Formula	Case	Method	Remark	Oxygen-17 quadrupolar coupling C_Q [MHz]
a-InGaZnO4 (cooling rate 3 K/ps)	O atom (bonded to 1 In, 2 Ga and 1 Zn at 1.90 to 2.18 Å), defect-free, quenched sample 1	r2SCAN with semicore states	such values missed their lab check; a learned potential made the glass	-2.51